DFT results

HSE06 gives Sn substituting for Bi in Pt9In2Bi (space group P4/mmm) (1 in 4) a density of states N(E) averaged over approximately EF ± 0.4 eV of 0.399 states/eV per atom.

GGA-PBEsol predicts that W substituting for Hf (site 2 of 4) in Hf7TiC8 (space group R-3m) (1 in 21) has a density of states N(E) averaged over approximately EF ± 0.4 eV of 0.182 states/eV per atom.

HSEsol predicts that Sc6Ag5Bi (space group #12) has a density of states N(E) averaged over approximately EF ± 0.4 eV of 0.577 states/eV per atom.

GGA-PBEsol predicts that Sc2GeSe (space group #166) has a density of states N(E) averaged over approximately EF ± 0.4 eV of 0.282 states/eV per atom.

HSE06 predicts that a neutral Ga monovacancy (next to 3 Al and 9 Ga) in AgGa3Al (space group #186) (simulation box of 40 atoms) has a density of states N(E) averaged over approximately EF ± 0.4 eV of 0.301 states/eV per atom.

HSEsol predicts that Mn4OsSi (space group #10) has a density of states N(E) averaged over approximately EF ± 0.4 eV of 0.569 states/eV per atom, a spin polarization P close to the Fermi level of -30.76 % and a largest on-site spin moment of 3.783 Bohr magnetons.

HSE06 gives Sc5ZrRh6 (space group #65) a density of states N(E) averaged over approximately EF ± 0.4 eV of 0.346 states/eV per atom.

HSE06 predicts that Ba8ZnGa2 (space group #12) has a density of states N(E) averaged over approximately EF ± 0.4 eV of 0.760 states/eV per atom.

rev-vdW-DF2 predicts that Ge substituting for Si (site 5 of 5) in HfCo2NiSi5 (space group #156) (sublattice concentration 1/20) has a density of states N(E) averaged over approximately EF ± 0.4 eV of 0.382 states/eV per atom.

GGA-PBEsol predicts that a neutral In antisite on the W site in WInO4 (space group #65) (simulation box of 24 atoms) (remark: doubtful: the average over energy may be far from the value at the Fermi level itself, and can even change the other way) has a density of states N(E) averaged over approximately EF ± 0.4 eV of 0.162 states/eV per atom.

HISS predicts that Al substituting for Sn (5-fold site) in Ba2Ag4InSn3 (space group C222) (1 in 9) has a density of states N(E) averaged over approximately EF ± 0.4 eV of 0.425 states/eV per atom.

LDA predicts that neutral interstitial Ca in Ca5NbN4F2 (space group #38) (simulation box of 36 atoms) has a density of states N(E) averaged over approximately EF ± 0.4 eV of 0.183 states/eV per atom.

HSE06 predicts that a neutral Si antisite on the Ga site (4-fold site) in La2Pt4Ga3Si (space group #115) (simulation box of 30 atoms) has a density of states N(E) averaged over approximately EF ± 0.4 eV of 0.441 states/eV per atom.

r²SCAN predicts that Be substituting for Sn in Ti2Sn (space group #194) (sublattice concentration 1/12) (remark: doubtful: the average over energy may be far from the value at the Fermi level itself, and can even change the other way) has a density of states N(E) averaged over approximately EF ± 0.4 eV of 0.842 states/eV per atom.

HSE06 gives a neutral Al monovacancy (next to 3 Al, 4 Pt and 3 Ru) in Ru3Pt4NiAl4 (space group #8) (simulation box of 36 atoms) a density of states N(E) averaged over approximately EF ± 0.4 eV of 0.504 states/eV per atom.

HISS predicts that Mg substituting for Zn in ZrCo2Zn (space group #123) (sublattice concentration 1/8) has a density of states N(E) averaged over approximately EF ± 0.4 eV of 0.168 states/eV per atom.